DFT results

Task: estimate the the Bethe-Salpeter equation (on r2SCAN's bands) result for GaF3 in R-3c, rhombohedral.
Answer: binding energy of the lowest singlet exciton by the Bethe-Salpeter equation 1.324 eV, height of the first bright exciton above the lowest singlet 251 meV, total oscillator strength of the first bright exciton 1.95 per nm³, best-polarised oscillator strength of the first bright exciton 2.9 per nm³ and height of the lowest singlet exciton above the lowest triplet 265.3 meV